First-principles data

When Cu8NO11 (space group Fmm2) is calculated with r2SCAN meta-GGA, the computed whole band gap of the insulating spin is 0.27 eV.

We ran r2SCAN+U on BaCu3O12Rh4 (space group Im-3) and found that its computed whole band gap of the insulating spin is 0.97 eV.

We ran r2SCAN+rVV10 on CuK2S8U3 (space group R3m) and found that its computed whole band gap of the insulating spin is 1.85 eV.

We ran r2SCAN meta-GGA on Na3CeMn2Se6 (space group C2/m) and found that its computed whole band gap of the insulating spin is 1.39 eV.